[HSE] BaCO3 (barium carbonate) (R3m, No. 160): electronic permittivity = 2.70, refractive index = 1.64, birefringence = 0.178, reflectance below the gap = 0.059, electronic polarisability = 6.46 Å³ per formula unit; vs experimental value: BaCO3 (witherite, Pnma): refractive index = 1.6 (powder, pigment, direction-averaged), size of the birefringence = 0.148 (single crystal, at 589 nm)